Computed values

Within rev-vdW-DF2, the band of the torsion of OH bonded to Si (one mode per cell) at the reacting site before the step Zn-O-H* + Hf(NMe2)4 → Zn-O-Hf(NMe2)3* + HNMe2 (earlier: ZnMe2 binds at O-H and loses Me as CH4, then H2O replaces the grafted group's Me with OH, releasing CH4) on low-cristobalite SiO2(101) (single-silanol coverage: 4.9 nm⁻²) (1.6 nm² surface cell) (remark: not checked against measurements) is found to have a surface-normal component of the infrared intensity per cell of 0.5 km/mol.